Formula, Symmetry, Case, Functional, Calculated largest gap near E_F [eV], Calculated occupied-unoccupied gap [eV]
rhombohedral ScBi3S6, R-3, "Se_S defect (site 2 of 2), site fraction 1/24", HSE, 2.556, 2.556